r2SCAN meta-GGA run on ZrIr2 on AlGaSb2(001) finished: specific interfacial energy = 0.73 J/m2
r2SCAN+rVV10 with HSE06 band edges run on Ti(0001)/YPO4(100) interface finished: E_c − E_F at the interface = 2.94 eV